Task: estimate the r²SCAN+U result for O6 Pb1 Sn1 Ti2 [Amm2].
Answer: magnetic moment 0.00 μB/atom

Task: estimate the r²SCAN+rVV10 result for Br6 Mn1 Sn2 [C2/m] (remark: the magnetic order is undecided).
Answer: magnetic moment 0.56 μB/atom

Q: What does GGA-PBEsol give for Al7 La24 O48 Rh1 [Cm] (remark: the magnetic order is undecided)?
A: The magnetic moment is 0.03 μB/atom.

Task: estimate the vdW-DF-cx result for Nb2 Pt1 Te6 [P-31m].
Answer: magnetic moment 0.00 μB/atom

Task: estimate the r²SCAN result for InSiS3 [R-3].
Answer: magnetic moment 0.00 μB/atom

Q: What does r²SCAN give for O4 Pd3 Sr1 [Pm-3n]?
A: The magnetic moment is 0.00 μB/atom.

Q: What does r²SCAN give for Ge2 Hg1 O5 [P-1]?
A: The magnetic moment is 0.00 μB/atom.

Q: What does r²SCAN give for Al2 O1 Sc6 [P-3m1] (remark: the magnetic order is undecided)?
A: The magnetic moment is 0.33 μB/atom.

Q: What does HSE06+D3 give for Pd4Te3Cl4 [P-1]?
A: The magnetic moment is 0.00 μB/atom.

Task: estimate the r²SCAN+rVV10 result for Gd1 H1 S2 [R-3m].
Answer: magnetic moment 0.00 μB/atom

Task: estimate the r²SCAN result for Mg11 Pt1 Sr1 [C2/m].
Answer: magnetic moment 0.00 μB/atom

Q: What does r²SCAN give for β-SrNH?
A: The magnetic moment is 0.00 μB/atom.

Q: What does r²SCAN give for Hf6 O35 Sr24 Te1 [P1]?
A: The magnetic moment is 0.00 μB/atom.

Q: What does r²SCAN give for Au6 La2 Sn1 [P-3m1]?
A: The magnetic moment is 0.00 μB/atom.

Task: estimate the r²SCAN+rVV10 result for Sc3CuO [R-3c].
Answer: magnetic moment 0.00 μB/atom

Q: What does r²SCAN give for Ag1 Ba1 In4 [Cmcm]?
A: The magnetic moment is 0.00 μB/atom.